| Compound | Space group | Functional | Remark | Mixing energy relative to PuOCl and PuOI in the P4/nmm structure [meV/atom] |
|---|---|---|---|---|
| Cl1 I1 O2 Pu2 | P4mm, No. 99 | HSE06 | doubtful: it includes the strain energy of another functional's geometry | 56.87 |